Calculated properties

| Compound | Symmetry | Case | Functional | Remark | E<sub>vac</sub> − E<sub>F</sub> [eV] |
|---|---|---|---|---|---|
| FeAs<sub>4</sub> | No. 12 | (110)-oriented surface, 10.5 Å thick film | PBEsol | - | 4.77 |
| BaMgAu | - | (101) thin film, thickness t ≈ 12 Å (ordered-cell indices), Cu substitution at the outermost Au sites | HSE06 | - | 3.27 |
| scandium monoselenide (ScSe) | No. 187 | (11-20)-oriented surface, 12.6 Å thick film | PBEsol | - | 3.30 |
| Ca2Ir2In | - | (100) film, about 10 Å thick (on the ordered crystal's own axes), with Y for the outermost Ca | GAM | - | 3.33 |
| Ti<sub>2</sub>InN | No. 160 | (11-20)-oriented surface, 6.1 Å thick film | PBEsol | - | 3.52 |
| GaGe<sub>2</sub>Bi | No. 122 | (110)-oriented surface, 10.6 Å thick film | HSE06 | - | 4.24 |
| MoCo<sub>2</sub> | - | (001) thin film, ~8 Å slab cut parallel to {0001} of the hexagonal parent structure, with Ru occupying the outermost Co sites | PBEsol | - | 5.18 |
| Sn<sub>3</sub>Te | No. 123 | (110)-oriented surface, 12.3 Å thick film | HSE06 | - | 4.05 |
| Sr<sub>2</sub>ScZrO<sub>6</sub> | No. 14 | (010)-oriented surface, 5.8 Å thick film | PBEsol | - | 5.64 |
| SrZrPt2 | - | (110) film, about 10 Å thick (on the ordered crystal's own axes) | PBEsol | - | 3.05 |
| AgCuSn | No. 216 | (110)-oriented surface, 6.4 Å thick film | HSE12s | doubtful | 4.33 |
| CsUAuTe<sub>3</sub> | No. 63 | (110)-oriented surface, 8.4 Å thick film | LDA | - | 3.95 |
| MoRu6 | - | (001) film, about 12 Å thick ({210} on the underlying cubic axes) | PBEsol | - | 4.39 |
| IrRh<sub>4</sub> | No. 87 | (110)-oriented surface, 12.7 Å thick film | PBEsol | - | 4.70 |
| W<sub>4</sub>Mo<sub>3</sub> | No. 12 | (001)-oriented surface, 15.6 Å thick film | PBEsol | - | 4.15 |
| Mo2PtC | P-3m1 | (10-10) surface, 7.5 Å film | HSE12s | - | 4.28 |
| Hf<sub>6</sub>C<sub>5</sub>O | No. 12 | (010)-oriented surface, 14.6 Å thick film | HSE06 | - | 3.59 |
| Mg<sub>5</sub>Zn | No. 155 | (10-10)-oriented surface, 9.2 Å thick film | PBEsol | - | 3.69 |
| Co<sub>2</sub>TlSe<sub>2</sub> | No. 139 | (101)-oriented surface, 10.9 Å thick film | PBEsol | - | 4.51 |
| Mg<sub>2</sub>LaPt<sub>2</sub> | No. 139 | (100)-oriented surface, 10.2 Å thick film | HSE06 | - | 3.48 |
| Ca<sub>2</sub>Zn<sub>3</sub>Al | No. 8 | (010)-oriented surface, 6.7 Å thick film | HSE06 | - | 3.67 |
| PdNiSn | - | (010) film, about 9 Å thick (on the ordered crystal's own axes), with Ag for the outermost Pd | PBEsol | - | 4.46 |
| NbMn2S6 | C2/m | sheet, 2 layers | rVV10 | doubtful: the cells may differ in a second way, such as a distortion that only some of them made, so their differences needn't come from the stated change | 5.72 |
| AuAg<sub>4</sub> | - | (110) thin film, ≈9-Å-thick layer, film plane {210} in the underlying cubic frame, outermost Ag exchanged for In | HSEsol | - | 4.25 |
| Y2ZnIn | P4/mmm | (110) surface, 5.1 Å film | EV93 | - | 3.11 |
| CaAuZn2 | - | (010) film, about 10 Å thick (on the ordered crystal's own axes), with Li for the outermost Ca | WC | - | 3.05 |
| MgIr<sub>4</sub> | - | (110) thin film, t<sub>film</sub> ≈ 13 Å, surface ∥ parent {210}_cubic | optB88-vdW | - | 4.75 |
| Nb<sub>5</sub>Ir<sub>4</sub>Pd | No. 123 | (101)-oriented surface, 5.6 Å thick film | PBEsol | - | 4.33 |
| Y<sub>5</sub>HfN<sub>6</sub> | No. 12 | (010)-oriented surface, 10.1 Å thick film | HSE12s | - | 2.77 |
| TaRh | No. 51 | (001)-oriented surface, 9.6 Å thick film | r²SCAN | - | 4.57 |
| As<sub>3</sub>Se<sub>4</sub> | No. 166 | two-dimensional (2D) nanosheet, 2 ML | rev-vdW-DF2 | - | 4.63 |
| Zr<sub>2</sub>Ge | No. 140 | (101)-oriented surface, 10.4 Å thick film | MS-B86bl | - | 3.22 |